Simulation summary

Ge7C (space group Amm2) (+1.6% biaxial strain in the (001) plane) was studied in PBEsol, where its average DOS within approximately ±0.2 eV of the Fermi level equals 0.147 states/eV per atom, its strain energy per atom equals 3.856 meV atom⁻¹ and its direction-averaged in-plane stress σ_ip (positive for tension) equals 1.923 GPa.
Within LDA, orthorhombic CaMgRh2O2 (space group No. 69) is found to have a calculated E_gap of 0.00 eV.